Task: estimate the r2SCAN+rVV10 result for Rb4Zr3Te16 [C2/c].
Answer: effective electron mass at 23° to the [101] direction 0.63 mₑ, m_e*[010] 2.5 mₑ and effective electron mass at 10° to the [10−1] direction 2.6 mₑ

Q: What does r2SCAN shifted to the HSE06 gap give for Bi₄PdO₇ [C2/m]?
A: The refractive index at 589 nm nearly normal to the ab plane is 2.61, the n_b(589 nm) is 2.79 and the refractive index at 589 nm in a direction 8° from the a axis is 2.99.

Task: estimate the DFT-r2SCAN result for Ti₁₂AuSn₃ [Pmmm].
Answer: magnetic moment per atom 0.2 Bohr magnetons per atom

Task: estimate the r2SCAN+rVV10 shifted to the HSE06 gap result for Tl₂(SeH)Cl [P2₁/m].
Answer: long-wavelength refractive index 2.49, clamped-ion dielectric permittivity ε(∞) 6.20, refractive index at 589 nm 2.82, optical birefringence (λ → ∞) 0.189, optical birefringence at 589 nm 0.363 and optical absorption edge at 1 μm⁻¹ (direct transitions only) 2.18 eV

Q: What does r2SCAN+rVV10 shifted to the HSE06 gap give for Cs₃Pb₂Br₄Cl₃ [Imm2]?
A: The n (E ∥ a, λ = 589 nm) is 1.96, the n_b(589 nm) is 1.96 and the n_c(589 nm) is 2.12.

Q: What does DFT-r2SCAN give for MnPdTiSe₄ [Cm]?
A: The d ln M/d ln V is 0.56 and the bulk modulus is 60.5 GPa.

Task: estimate the r2SCAN+rVV10 result for K₃Tl₅Br₈ [R-3m].
Answer: E_above_hull 23 meV atom⁻¹, crystal binding energy relative to isolated atoms 2.97 eV per atom, density 5.17 g/cm^3 and formation enthalpy with spin-orbit coupling -1.262 eV per atom

Task: estimate the DFT-r2SCAN result for Y₂Rh₅Ga₄ [Fmmm].
Answer: electric field gradient V_zz at Y 5.08 ×10²¹ V/m², quadrupole asymmetry parameter for yttrium 0.86, electric field gradient V_zz at Ga -10.1 ×10²¹ V/m², quadrupole asymmetry parameter for gallium 0.67, size of the Ga NMR quadrupolar coupling C_Q 41.9 MHz and highest Ga NQR frequency 22.5 MHz

Task: estimate the r2SCAN+rVV10 result for Cs₄CeY₃S₈ [R-3m].
Answer: enthalpy of formation -2.2 eV per atom

Task: estimate the r2SCAN+U result for Tl₄Ni₇(PO₄)₆ [Cm].
Answer: avg. Bader vol. (Tl) 25.7 Å^3, avg. Bader vol. (Ni) 9.1 Å^3, avg. Bader vol. (P) 2.8 Å^3 and avg. Bader vol. (O) 13.2 Å^3

Task: estimate the r2SCAN+rVV10 result for Pt2RhTe6 [C2/m].
Answer: CIELAB lightness L* 75, a* (CIELAB colour) -1, CIELAB b* 1 and colour coordinate C* (CIELAB) 2

Q: What does r2SCAN shifted to the HSE06 gap give for TlEu(SO4)2 [P2/c]?
A: The RI at 589 nm (22° from the c axis) is 1.71, the n_b(589 nm) is 1.82 and the refractive index at 589 nm in a direction 17° from the a axis is 1.87.